First-principles data

RPBE predicts that epsilon-NbN (P6₃/mmc) (remark: doubtful: it includes the strain energy of another functional's geometry) has an E_f of -0.98 eV per atom. In the lab, NbN (phase not stated) shows a formation enthalpy of -56.2 kcal/mol, or -1.22 eV/atom (298 K).
PET-OMat-S (machine-learned potential) predicts that ReAg (Pm-3m) has an E_f of 1.20 eV per atom.
GGA-PBEsol predicts that Al₂AgCu (P6̄m2) has an E_f of -0.08 eV per atom.
rev-vdW-DF2 gives SiZrSnS₆ (P3m1) an E_f of -0.56 eV per atom.
PET-OMAD-S (machine-learned potential) predicts that SnSi₂C₃ (P3m1) (remark: doubtful: it includes the strain energy of another functional's geometry) has an E_f of 0.53 eV per atom.
SevenNet-0 (machine-learned potential) predicts that TiGeO₄ (Cmmm) has an E_f of -2.36 eV per atom.
DFT-LDA predicts that Cu₆STe₅ (Pmm2) (remark: doubtful: it includes the strain energy of another functional's geometry) has an E_f of -0.06 eV per atom.
r²SCAN predicts that ZrVS₄ (Pc) (spins ferromagnetic) (remark: doubtful: it includes the strain energy of another functional's geometry) has an E_f of -1.20 eV per atom.
PBE+U gives KFeAsO₄ (P2₁2₁2₁) an E_f of -1.89 eV per atom.
DFT-LDA predicts that CdPbSe₂ (P4mm) (remark: doubtful: it includes the strain energy of another functional's geometry) has an E_f of -0.24 eV per atom.
GGA-PBEsol predicts that BaZnF4 (R-3m) has an E_f of -2.90 eV per atom.
r²SCAN gives LiAlO2 (P41212) (remark: doubtful: it includes the strain energy of another functional's geometry) an E_f of -2.92 eV per atom. When it is measured, the formation enthalpy is -1188.7 kJ/mol (γ, 298.15 K, solution calorimetry).